We ran r2SCAN+rVV10 on monoclinic Y$_3$Ba$_2$Te$_6$ (space group C2/m) and found that its number of electrons in occupied 5p states per Ba atom is 6.0, its occupied Ba 5p band centre relative to E$_F$ is -14.77 eV, its number of electrons in occupied 4d states per Y atom is 1.9, its number of electrons in occupied 5s states per Te atom is 1.7, its occupied Te 5s band centre relative to E$_F$ is -11.92 eV and its number of electrons in occupied 5p states per Te atom is 4.9.